Calculated properties

Q: What does vdW-DF-cx give for CuZnAs [P63mc] (-4.5% biaxial strain in the (11-20) plane, other dimensions held)?
A: The electronic density of states near the Fermi level (within about 0.2 eV) is 0.079 states/eV per atom.

Q: What does r²SCAN give for Al₂B₂NAs₃ [Amm2, No. 38]?
A: The electronic density of states near the Fermi level (within about 0.2 eV) is 0.122 states/eV per atom.

Task: estimate the AM05 result for MnAlB [C2/m, No. 12] (+2.4% biaxial strain in the (001) plane).
Answer: electronic density of states near the Fermi level (within about 0.2 eV) 0.288 states/eV per atom

Q: What does LDA give for rock-salt yttrium monoarsenide (on the lattice of NpAs)?
A: The electronic density of states near the Fermi level (within about 0.2 eV) is 0.118 states/eV per atom.

Task: estimate the rVV10 result for TaNTe [P4/nmm].
Answer: electronic density of states near the Fermi level (within about 0.2 eV) 0.562 states/eV per atom

Q: What does GGA-PBEsol give for Zr₃CP [Cmcm, No. 63]?
A: The electronic density of states near the Fermi level (within about 0.2 eV) is 0.413 states/eV per atom, the Voigt–Reuss–Hill shear modulus is 104.9 GPa, the Hill Young's modulus EH is 261.2 GPa, the ν_VRH is 0.245, the longitudinal wave speed cL in a polycrystal is 6.917 km s⁻¹ and the transverse elastic wave velocity in the polycrystal is 4.017 km s⁻¹.

Q: What does rev-vdW-DF2 give for PdV₂Se₆ [C2/m, No. 12]?
A: The electronic density of states near the Fermi level (within about 0.2 eV) is 0.685 states/eV per atom.

Task: estimate the GGA-PBEsol result for Ti₃Cr₂C₂N₃ [I4mm, No. 107] (on the lattice of Zr3Cr2C2N3).
Answer: electronic density of states near the Fermi level (within about 0.2 eV) 0.393 states/eV per atom, DOS spin polarization near EF 32.81 % and largest on-site spin moment 2.800 μ_B